DFT results

Task: estimate the rev-vdW-DF2 result for BF2 adsorbed on Rh(211).
Answer: d_min(B–Rh), adsorbate B to surface Rh 2.20 Å and r(F–B) within the adsorbate 1.36 Å